gaseous SF (name: sulfur monofluoride) was studied in ωB97M-V//ωB97X-D3(BJ), where its ionization energy (adiabatic) equals 10.15 eV and its electron affinity (adiabatic) equals 2.24 eV.
Within r²SCAN, a Ga atom (neighbours O at 1.82, 1.88 and 1.88 Å; nearest metal Zn at 2.84 Å; 1.64 Å from the defect) with the most spin in its sphere at an O vacancy (charge +1; the missing O was bonded to 1 Ga and 3 Zn; nearest metals Ga at 1.6 Å, Zn at 2.0 Å, Zn at 2.7 Å, Zn at 2.8 Å and Ga at 3.6 Å) in amorphous InGaZnO4 (remark: a learned potential made the glass; this form is never the stable one in HSE06) is found to have a s contribution to the local spin moment in the PAW sphere of 0.102 electrons, a spin-up minus spin-down p occupancy of the atom's PAW sphere of 0.127 electrons and a d spin density integrated over the atom's PAW sphere of 0.002 electrons.
Within rev-vdW-DF2, O on an outer site of N in free-standing monolayer WSi2N4 (remark: one charge is never the lowest in HSE06 (negative U); such values missed their lab check) is found to have a charge-state transition level (+1/0) referenced to the VBM of 1.64 eV, a charge-state transition level (+1/0) under the CBM of 0.44 eV, an ε(+1/0) − E<sub>vac</sub> of -3.71 eV, a charge-state transition level (0/-1) referenced to the VBM of 1.34 eV, a charge-state transition level (0/-1) under the CBM of 0.73 eV and an ε(0/-1) − E<sub>vac</sub> of -4.00 eV.
Within r2SCAN+rVV10//rev-vdW-DF2, the reaction C<sub>2</sub>H<sub>4</sub>* + O* → CH<sub>2</sub>CH* + OH* on the Ir(211) surface (remark: the same calculation in rev-vdW-DF2 missed its lab check) is found to have an E<sub>act</sub> vs. separately adsorbed reactants of 1.73 eV.
Within scalar-relativistic ωB97M-V, a single gas-phase pair of neutral Li and Tl atoms (lowest-lying state found, classical elastic scattering, repulsive part of the interaction, vs. relative kinetic energy) (remark: not checked against measurements) is found to have a σ<sub>m</sub> at 100 eV of 2.40 Å², a σ<sub>m</sub> at 300 eV of 1.27 Å², a σ<sub>m</sub> at 1000 eV of 0.563 Å² and a σ<sub>m</sub> at 3000 eV of 0.237 Å².
MoO(NH)(OH)* decomposition to Mo(NH)(OH)* + O* over Mo/N-terminated β-Mo<sub>2</sub>N(001) was studied in optB88-vdW//rev-vdW-DF2 (remark: this method puts whole depositions too far uphill), where its reaction energy with each species adsorbed separately equals 0.22 eV.
TaBr<sub>5</sub> + HI → TaBr<sub>4</sub>I + HBr (gas-phase protonolysis) was studied in ωB97M-V//ωB97X-D3(BJ) (remark: this method missed its lab check on transition metals' reaction enthalpies), where its ΔH<sub>r</sub>(T = 298 K) equals 13.3 kJ mol⁻¹, its molar Gibbs energy change on reaction at 100 °C and a pressure of 1 bar equals 10.5 kJ mol⁻¹, its molar Gibbs energy change on reaction at 200 °C and a pressure of 1 bar equals 9.9 kJ mol⁻¹, its molar Gibbs energy change on reaction at 300 °C and a pressure of 1 bar equals 9.4 kJ mol⁻¹ and its molar Gibbs energy change on reaction at 400 °C and a pressure of 1 bar equals 8.8 kJ mol⁻¹.
Ti<sub>i</sub> in monoclinic HfO<sub>2</sub> (+3 charge state, S = 1/2, symmetry close to C1) was studied in DD-PBE0 on HSE06 geometries, where its total spin population on the Hf atoms equals 0.11 electrons, its total spin population on the O atoms equals 0.15 electrons and its total spin population on the Ti atoms equals 0.74 electrons.